Compound	Case	Functional	Remark	Isotropic O-17 hyperfine coupling constant of the atom with the largest spin density, charge state -1 [MHz]
interstitial O at the interface between SiO2 and Si0.5Ge0.5(001) strained to the Si lattice	2.4 Å into the amorphous SiO2 from interface 1, bonded to 2 Si at charge 0, bonded to 2 Si at charge -2	HSE	one site in one model; the defect moves or rebonds away from this site; its depth differs with its charge; this method missed its lab check	-42.5